DFT results

Calculations on an O vacancy near the interface of the (001) face of monoclinic HfO2 on amorphous SiO2 (0.5 Å from interface 2 in m-HfO2) with r²SCAN (remark: one site in one model; includes a wider rearrangement of the stack; the same calculation in HSE06 missed its lab check) yield a (+2/+1) charge transition level above the VBM of monoclinic HfO2 of 2.50 eV and a (+1/0) charge transition level above the VBM of monoclinic HfO2 of 2.58 eV.